Computed values

cubic TiSrO<sub>3</sub> (space group Pm-3m), neutral vacant titanium site, 35-atom cell, from the pure elements; PBEsol; ΔE<sub>f</sub> 15.4 eV
BiSb<sub>3</sub>SeTe<sub>5</sub> (space group Cm), neutral vacant tellurium site (site 4 of 5), 30-atom cell, from the pure elements; MACE-MPA-0 (machine-learned potential) (remark: doubtful: it includes the strain energy of another functional's geometry); ΔE<sub>f</sub> 1.4 eV
IrNbTa<sub>2</sub> (space group Fm-3m), neutral iridium-on-niobium antisite, 32-atom cell, from the pure elements; rev-vdW-DF2 (remark: doubtful: it includes the strain energy of another functional's geometry); ΔE<sub>f</sub> 0.4 eV
Cu2ZnSnS4 (space group I-42m), neutral S vacancy, 32-atom cell, from the pure elements; r2SCAN (remark: doubtful: it includes the strain energy of another functional's geometry); ΔE<sub>f</sub> 1.8 eV
ordered Sn<sub>0.5</sub>Ge<sub>0.5</sub>O<sub>2</sub> (space group Cmmm), neutral vacant germanium site, 24-atom cell, from the pure elements; PBEsol; ΔE<sub>f</sub> 11.6 eV
Janus SnSSe, neutral fluorine at an interstitial site, 27-atom cell, from the pure elements; TPSS (remark: doubtful: it includes the strain energy of another functional's geometry); ΔE<sub>f</sub> -1.0 eV
ZrTa4C5 (space group R-3m), neutral C vacancy (site 3 of 3), 40-atom cell, from the pure elements; r2SCAN; ΔE<sub>f</sub> 0.7 eV
lautite (CuAsS), neutral vacant arsenic site, 24-atom cell, from the pure elements; PET-MAD-S 1.6 (machine-learned potential); ΔE<sub>f</sub> 1.5 eV
InGaPSb (space group Pmm2), neutral Li interstitial, 32-atom cell, from the pure elements; BLYP (remark: doubtful: it includes the strain energy of another functional's geometry); ΔE<sub>f</sub> 0.1 eV
LaCsS<sub>2</sub> (space group R-3m), neutral vacant lanthanum site, under +2% of biaxial strain in the (0001) plane (on the ordered crystal's own axes), 28-atom cell, from the pure elements; PBE+D3(BJ) (remark: doubtful: it includes the strain energy of another functional's geometry); ΔE<sub>f</sub> 10.2 eV
Al<sub>2</sub>InScN<sub>4</sub> (space group P3m1), neutral vacant scandium site, 32-atom cell, from the pure elements; PBEsol (remark: doubtful: it includes the strain energy of another functional's geometry); ΔE<sub>f</sub> 9.9 eV
ZrHfS<sub>3</sub>Te (space group P3m1), neutral vacant zirconium site, 24-atom cell, from the pure elements; LDA (remark: doubtful: it includes the strain energy of another functional's geometry); ΔE<sub>f</sub> 5.0 eV
SnTiTe<sub>4</sub> (space group P2/m), neutral vacant titanium site, 24-atom cell, from the pure elements; LDA; ΔE<sub>f</sub> 3.3 eV
famatinite Cu<sub>3</sub>SbS<sub>4</sub> (space group I-42m), neutral copper-on-sulfur antisite, 32-atom cell, from the pure elements; PBE; ΔE<sub>f</sub> 1.6 eV
SnPb<sub>5</sub>S<sub>4</sub>Se<sub>2</sub> (space group P1), neutral vacant lead site (site 2 of 5), 36-atom cell, from the pure elements; optB86b-vdW (remark: doubtful: it includes the strain energy of another functional's geometry); ΔE<sub>f</sub> 1.7 eV
ordered Hf<sub>0.5</sub>Zr<sub>0.5</sub>O<sub>2</sub> (space group P-42<sub>1</sub>m), neutral vacant zirconium site, 24-atom cell, from the pure elements; r2SCAN (remark: doubtful: it includes the strain energy of another functional's geometry); ΔE<sub>f</sub> 18.1 eV
WMoCd<sub>2</sub>O<sub>8</sub> (space group P2), neutral vacant oxygen site (site 4 of 4), 24-atom cell, from the pure elements; r2SCAN; ΔE<sub>f</sub> 4.9 eV
TaSiAs (space group P4/nmm), neutral arsenic-on-silicon antisite, 24-atom cell, from the pure elements; PET-OMAD-S (machine-learned potential); ΔE<sub>f</sub> 0.7 eV
WSTe (space group P3m1), neutral vacant tungsten site (site 1 of 4), 36-atom cell, from the pure elements; PET-OMAD-S (machine-learned potential) (remark: doubtful: it includes the strain energy of another functional's geometry); ΔE<sub>f</sub> 1.6 eV
NiTi<sub>7</sub>Si<sub>8</sub> (space group Cm), neutral vacant titanium site (site 4 of 5), 32-atom cell, from the pure elements; PBE; ΔE<sub>f</sub> 3.0 eV
Ta<sub>2</sub>YLaO<sub>8</sub> (space group C2), neutral yttrium-on-tantalum antisite (site 1 of 2), 24-atom cell, from the pure elements; r2SCAN (remark: doubtful); ΔE<sub>f</sub> 4.4 eV
MgIr2Si (space group Fm-3m), neutral Mg-on-Si antisite, 32-atom cell, from the pure elements; r2SCAN; ΔE<sub>f</sub> -0.9 eV
ordered Ga<sub>0.25</sub>Al<sub>0.75</sub>N (space group P-43m), neutral vacant gallium site, 32-atom cell, from the pure elements; PBEsol; ΔE<sub>f</sub> 7.6 eV
ordered Ge<sub>0.25</sub>Si<sub>0.75</sub>O<sub>2</sub> (space group Cmmm), neutral vacant oxygen site (site 1 of 3), 24-atom cell, from the pure elements; PBE; ΔE<sub>f</sub> 4.9 eV
NaCrSe2 (space group R-3m), neutral Cr vacancy, 28-atom cell, from the pure elements; PET-OMat-S (machine-learned potential); ΔE<sub>f</sub> 2.9 eV
Ti<sub>2</sub>CN (space group R-3m), neutral vacant nitrogen site, 28-atom cell, from the pure elements; SevenNet-0 (machine-learned potential); ΔE<sub>f</sub> 2.6 eV
ZnMgSiO<sub>4</sub> (space group Imma), neutral oxygen interstitial, 28-atom cell, from the pure elements; rVV10 (remark: doubtful: it includes the strain energy of another functional's geometry); ΔE<sub>f</sub> 1.7 eV
TiSr<sub>2</sub>O<sub>4</sub> (space group Immm), neutral vacant strontium site, under -0.75% of biaxial strain in the (100) plane, 35-atom cell, from the pure elements; MACE-MPA-0 (machine-learned potential); ΔE<sub>f</sub> 7.1 eV
Ga5AlP6 (space group P3m1), neutral Ga-on-P antisite (site 2 of 6), 36-atom cell, from the pure elements; PBE+D3(BJ) (remark: doubtful: it includes the strain energy of another functional's geometry); ΔE<sub>f</sub> 2.4 eV
Ti<sub>2</sub>ZrN<sub>3</sub> (space group P-3m1), neutral hydrogen at an interstitial site, 24-atom cell, from the pure elements; PBE; ΔE<sub>f</sub> 1.8 eV
ordered Ge<sub>0.5</sub>Si<sub>0.5</sub>O<sub>2</sub> (space group Pmmm), neutral vacant oxygen site (next to 1 Ge and 2 Si), 36-atom cell, from the pure elements; PBEsol; ΔE<sub>f</sub> 4.8 eV
GaIn<sub>2</sub>As<sub>2</sub>Sb (space group P3m1), neutral antimony-on-arsenic antisite (site 2 of 4), 36-atom cell, from the pure elements; MACE-MPA-0 (machine-learned potential); ΔE<sub>f</sub> 0.4 eV